{"compound": "Ti3C2P", "space_group": "#194", "system": "(10-10) slab", "method": "r2SCAN", "remark": "on (10−10), next to C and Ti", "H2 dissociation barrier relative to the adsorbed molecule at the r2SCAN level [eV]": 0.61, "ETS for H2 dissociation in r2SCAN [eV]": 0.46}
{"compound": "Ba2MgGe2O7", "space_group": "P-421m", "system": "(101) surface", "method": "r2SCAN", "remark": "on (101), next to Mg and O", "H2 dissociation barrier relative to the adsorbed molecule at the r2SCAN level [eV]": 0.31, "r²SCAN barrier height Eb for dissociative chemisorption of gaseous H2 [eV]": 0.136, "E_ads(dissociated H2, adjacent fragments, r2SCAN) [eV]": 0.09, "ETS for H2 dissociation in r2SCAN [eV]": 0.14}
{"compound": "Ag2BaGeS4", "space_group": "#121", "system": "(001) slab", "method": "r2SCAN", "remark": "on (001), next to Ag and S", "H2 dissociation barrier relative to the adsorbed molecule at the r2SCAN level [eV]": 1.35, "r²SCAN barrier height Eb for dissociative chemisorption of gaseous H2 [eV]": 1.258, "E_ads(dissociated H2, adjacent fragments, r2SCAN) [eV]": 1.23, "ETS for H2 dissociation in r2SCAN [eV]": 1.26}
{"compound": "Y2PS", "space_group": "#166", "system": "(10-14) slab", "method": "r2SCAN", "remark": "on (10−14), next to Y", "H2 dissociation barrier relative to the adsorbed molecule at the r2SCAN level [eV]": 1.57, "r²SCAN barrier height Eb for dissociative chemisorption of gaseous H2 [eV]": 1.402, "E_ads(dissociated H2, adjacent fragments, r2SCAN) [eV]": 0.93, "ETS for H2 dissociation in r2SCAN [eV]": 1.40}
{"compound": "Sc2Co2Al", "space_group": "Immm", "system": "(001) surface", "method": "r2SCAN", "remark": "on (001), next to Sc", "H2 dissociation barrier relative to the adsorbed molecule at the r2SCAN level [eV]": 0.15, "ETS for H2 dissociation in r2SCAN [eV]": 0.00}
{"compound": "SnCuZr", "space_group": "#62", "system": "(101) slab", "method": "r2SCAN", "remark": "on (101), next to Zr", "H2 dissociation barrier relative to the adsorbed molecule at the r2SCAN level [eV]": 0.01, "ETS for H2 dissociation in r2SCAN [eV]": -0.54}
{"compound": "Co7Zr4Ge6", "space_group": "#229", "system": "(111) slab", "method": "r2SCAN", "remark": "on the Co side of (111), next to Co", "H2 dissociation barrier relative to the adsorbed molecule at the r2SCAN level [eV]": 0.25, "ETS for H2 dissociation in r2SCAN [eV]": -0.31}
{"compound": "CaSr5O6", "space_group": "#12", "system": "(131) slab", "method": "r2SCAN", "remark": "on (131), nearest to O and Sr", "H2 dissociation barrier relative to the adsorbed molecule at the r2SCAN level [eV]": 0.13, "r²SCAN barrier height Eb for dissociative chemisorption of gaseous H2 [eV]": 0.051, "ETS for H2 dissociation in r2SCAN [eV]": 0.05}
{"compound": "Y4ZrN5", "space_group": "I4/m", "system": "(001) surface", "method": "r2SCAN", "remark": "on (001), next to N and Y", "H2 dissociation barrier relative to the adsorbed molecule at the r2SCAN level [eV]": 0.45, "r²SCAN barrier height Eb for dissociative chemisorption of gaseous H2 [eV]": 0.335, "E_ads(dissociated H2, adjacent fragments, r2SCAN) [eV]": -0.03, "ETS for H2 dissociation in r2SCAN [eV]": 0.33}
{"compound": "NaCl-type LuN", "system": "(100) slab", "method": "r2SCAN", "remark": "on (100), next to Lu and N", "H2 dissociation barrier relative to the adsorbed molecule at the r2SCAN level [eV]": 0.44, "r²SCAN barrier height Eb for dissociative chemisorption of gaseous H2 [eV]": 0.357, "E_ads(dissociated H2, adjacent fragments, r2SCAN) [eV]": 0.10, "ETS for H2 dissociation in r2SCAN [eV]": 0.36}
{"compound": "Ti4BN2", "space_group": "#2", "system": "(001) slab", "method": "r2SCAN", "remark": "on the Ti side of (001), next to Ti", "H2 dissociation barrier relative to the adsorbed molecule at the r2SCAN level [eV]": 0.14, "ETS for H2 dissociation in r2SCAN [eV]": -0.03, "E_ads(dissociated H2, adjacent fragments, r2SCAN) [eV]": -1.66}
{"compound": "Sc4TeS2", "space_group": "R-3m", "system": "(10-17) surface", "method": "r2SCAN", "remark": "on (10−17), next to Sc", "H2 dissociation barrier relative to the adsorbed molecule at the r2SCAN level [eV]": 0.06, "E_ads(dissociated H2, adjacent fragments, r2SCAN) [eV]": -2.37, "ETS for H2 dissociation in r2SCAN [eV]": -0.12}
{"compound": "Cd3Mg2Se5", "space_group": "#119", "system": "(1110) slab", "method": "r2SCAN", "remark": "on (1 1 10), next to Cd and Se", "H2 dissociation barrier relative to the adsorbed molecule at the r2SCAN level [eV]": 1.46, "r²SCAN barrier height Eb for dissociative chemisorption of gaseous H2 [eV]": 1.346, "E_ads(dissociated H2, adjacent fragments, r2SCAN) [eV]": 1.15, "ETS for H2 dissociation in r2SCAN [eV]": 1.35}
{"compound": "Cu9SrSi4", "space_group": "#140", "system": "(001) slab", "method": "r2SCAN", "remark": "on (001), next to Cu", "H2 dissociation barrier relative to the adsorbed molecule at the r2SCAN level [eV]": 0.56, "r²SCAN barrier height Eb for dissociative chemisorption of gaseous H2 [eV]": 0.477, "ETS for H2 dissociation in r2SCAN [eV]": 0.48}
{"compound": "Ni6Sc3Ge2", "space_group": "#229", "system": "(110) slab", "method": "r2SCAN", "remark": "on the ScNiGe side of (110), next to Sc", "H2 dissociation barrier relative to the adsorbed molecule at the r2SCAN level [eV]": 0.16, "ETS for H2 dissociation in r2SCAN [eV]": -0.05}
{"compound": "GaHfGe", "space_group": "#63", "system": "(131) slab", "method": "r2SCAN", "remark": "on (131), next to Ge and Hf", "H2 dissociation barrier relative to the adsorbed molecule at the r2SCAN level [eV]": 0.33, "ETS for H2 dissociation in r2SCAN [eV]": -0.12}